DFT results

crystal  case  method  remark  C44 [GPa]  C55 [GPa]  C66 [GPa]
polar orthorhombic (Pca21) ZrO2 with Y on 6.25% of the cation sites and compensating vacancies on 1.56% of the O sites  (111) film at -1% biaxial strain, one quasi-random Zr30Y2O63 cell, single domain, axis 1 the long one and 3 along the polarization as counted from fluorite  PBEsol  not checked against measurements  77  77  111
Ga-doped polar orthorhombic ZrO2 (Pca2₁) with Ga on 6.25% of cation sites and charge-compensating vacancies on 1.56% of O sites  biaxially strained (0%) (001) film, one Zr30Ga2O63 special quasi-random supercell, monodomain state, direction 1 the long axis and direction 3 the polar axis, with P measured from fluorite  r2SCAN  not checked against measurements  70  54  92
polar orthorhombic (Pca21) HfO2 with Zr on 75% of the cation sites  stress-free, one quasi-random Zr24Hf8O64 cell, single domain, axis 1 the long one and 3 along the polarization as counted from fluorite  LDA  not checked against measurements  89  96  135
polar orthorhombic (Pca21) ZrO2 with La on 6.25% of the cation sites and compensating vacancies on 1.56% of the O sites  (111) film at -2% biaxial strain, one quasi-random Zr30La2O63 cell, single domain, axis 1 the long one and 3 along the polarization as counted from fluorite  r2SCAN+rVV10  not checked against measurements  80  77  108
Al-doped polar orthorhombic ZrO2 (Pca2₁) with Al on 6.25% of cation sites and charge-compensating vacancies on 1.56% of O sites  biaxially strained (0%) (111) film, one Zr30Al2O63 special quasi-random supercell, monodomain state, direction 1 the long axis and direction 3 the polar axis, with P measured from fluorite  r2SCAN  not checked against measurements  69  49  86
Y-doped polar orthorhombic Hf0.5Zr0.5O2 (Pca2₁) with Y on 6.25% of cation sites and charge-compensating vacancies on 1.56% of O sites  biaxially strained (-1%) (001) film, one Hf15Zr15Y2O63 special quasi-random supercell, monodomain state, direction 1 the long axis and direction 3 the polar axis, with P measured from fluorite  r2SCAN  not checked against measurements  87  83  123
polar orthorhombic (Pca21) ZrO2 with Al on 12.5% of the cation sites, Ti on 6.25% of the cation sites and compensating vacancies on 3.12% of the O sites  stress-free, one quasi-random Zr26Al4Ti2O62 cell, single domain, axis 1 the long one and 3 along the polarization as counted from fluorite  HSE06  not checked against measurements; the polar phase is strongly distorted  70  9  73
ZrO2:(Gd,Nb) in the polar Pca2₁ phase, on 12.5% and 12.5% of cation sites respectively  stress-free, one Zr24Gd4Nb4O64 SQS, monodomain, 1 = long axis, 3 = polarization direction with fluorite as the nonpolar reference  r2SCAN+rVV10  not checked against measurements  79  74  113
polar orthorhombic (Pca21) Hf0.5Zr0.5O2 with Mg on 3.12% of the cation sites and W on 3.12% of the cation sites  stress-free, one quasi-random Hf15Zr15MgWO64 cell, single domain, axis 1 the long one and 3 along the polarization as counted from fluorite  HSE06  not checked against measurements  90  78  119
polar orthorhombic (Pca21) Hf0.5Zr0.5O2 with Sc on 12.5% of the cation sites and compensating vacancies on 3.12% of the O sites  (001) film at -2% biaxial strain, one quasi-random Hf14Zr14Sc4O62 cell, single domain, axis 1 the long one and 3 along the polarization as counted from fluorite  r2SCAN+rVV10  not checked against measurements; the polar phase is strongly distorted  68  62  106
polar orthorhombic (Pca21) Hf0.5Zr0.5O2 with Lu on 6.25% of the cation sites and compensating vacancies on 1.56% of the O sites  (111) film at -2% biaxial strain, one quasi-random Hf15Zr15Lu2O63 cell, single domain, axis 1 the long one and 3 along the polarization as counted from fluorite  LDA  not checked against measurements  86  93  129
polar orthorhombic HfO2 whose cation sites are 12.5% Y and 6.25% Ce, with 3.12% of the O sites vacant to compensate  stress-free, one Hf26Y4Ce2O62 SQS, monodomain, 1 = long axis, 3 = polarization direction with fluorite as the nonpolar reference  r2SCAN+rVV10  not checked against measurements; the polar phase is strongly distorted  71  64  72
Mg-doped polar orthorhombic ZrO2 (Pca2₁) with Mg on 3.12% of cation sites and charge-compensating vacancies on 1.56% of O sites  biaxially strained (-1%) (111) film, one Zr31MgO63 special quasi-random supercell, monodomain state, direction 1 the long axis and direction 3 the polar axis, with P measured from fluorite  r2SCAN+rVV10  not checked against measurements  83  85  120
HfO2:(Y,Nb) in the polar Pca2₁ phase, on 6.25% and 6.25% of cation sites respectively  stress-free, one Hf28Y2Nb2O64 SQS, monodomain, 1 = long axis, 3 = polarization direction with fluorite as the nonpolar reference  PBEsol  not checked against measurements  87  88  128
polar orthorhombic (Pca21) HfO2 with Ca on 3.12% of the cation sites and compensating vacancies on 1.56% of the O sites  (001) film at +2% biaxial strain, one quasi-random Hf31CaO63 cell, single domain, axis 1 the long one and 3 along the polarization as counted from fluorite  r2SCAN+rVV10  not checked against measurements  87  70  107
Si-doped polar orthorhombic (Pca2_1) ZrO2 with Si on 3.12% of the cation sites and uncompensated vacancies on 1.56% of the O sites  stress-free, one Zr31SiO63 SQS, monodomain, 1 = long axis, 3 = polarization direction with fluorite as the nonpolar reference  LDA  not checked against measurements  84  85  121
HfO2 doped with 12.5% Ta (cation-site basis) in the polar orthorhombic Pca2_1 phase, with 3.12% cation vacancies (cation-site basis) as charge compensation  stress-free, one Hf27Ta4O64 SQS, monodomain, 1 = long axis, 3 = polarization direction with fluorite as the nonpolar reference  HSE06  not checked against measurements  91  84  127
Lu-doped polar orthorhombic Hf0.5Zr0.5O2 (Pca2₁) with Lu on 18.8% of cation sites and charge-compensating vacancies on 4.69% of O sites  stress-free, one Hf13Zr13Lu6O61 SQS, monodomain, 1 = long axis, 3 = polarization direction with fluorite as the nonpolar reference  r2SCAN+rVV10  not checked against measurements; the polar phase is strongly distorted  71  63  88
Fe-doped polar orthorhombic ZrO2 (Pca2₁) with Fe on 12.5% of cation sites and charge-compensating vacancies on 3.12% of O sites  stress-free, one Zr28Fe4O62 SQS, monodomain, 1 = long axis, 3 = polarization direction with fluorite as the nonpolar reference  LDA  not checked against measurements; the gap is narrow, which makes responses unsure  64  55  82
12.5% Ge-substituted polar orthorhombic ZrO2 (Pca21) with layer-by-layer dopant filling of adjacent cation planes normal to a  unstressed Zr28Ge4O64 supercell, single-domain, long axis labelled 1, positive 3 along the polarization relative to the fluorite parent phase  PBEsol  not checked against measurements  81  67  104
polar orthorhombic (Pca21) HfO2 with Ta on 12.5% of the cation sites and N on 6.25% of the anion sites  stress-free, one quasi-random Hf28Ta4O60N4 cell, single domain, axis 1 the long one and 3 along the polarization as counted from fluorite  r2SCAN  not checked against measurements  96  93  135
cerium-doped Hf0.5Zr0.5O2 in the polar Pca2_1 phase, Ce on 12.5% of cation sites  biaxially strained (0%) (001) film, one Hf14Zr14Ce4O64 special quasi-random supercell, monodomain state, direction 1 the long axis and direction 3 the polar axis, with P measured from fluorite  LDA  not checked against measurements  84  85  119
Bi-doped polar orthorhombic Hf0.5Zr0.5O2 (Pca2₁) with Bi on 18.8% of cation sites and charge-compensating vacancies on 4.69% of O sites  stress-free, one Hf13Zr13Bi6O61 SQS, monodomain, 1 = long axis, 3 = polarization direction with fluorite as the nonpolar reference  HSE06  not checked against measurements  63  59  66
Er-doped polar orthorhombic Hf0.5Zr0.5O2 (Pca2₁) with Er on 6.25% of cation sites and charge-compensating vacancies on 1.56% of O sites  biaxially strained (-2%) (111) film, one Hf15Zr15Er2O63 special quasi-random supercell, monodomain state, direction 1 the long axis and direction 3 the polar axis, with P measured from fluorite  r2SCAN  not checked against measurements  86  84  121